Compound & Symmetry & System & Theory & Specific surface energy [J/m²] \\
\hline
ErInO3 & P63cm & (21-30) surface & DFT (r2SCAN) & 1.15 \\